Simulation summary

Nb₂AsP (space group Imm2, orthorhombic) | PET-OMAD-S (machine-learned potential) | bulk modulus 167 GPa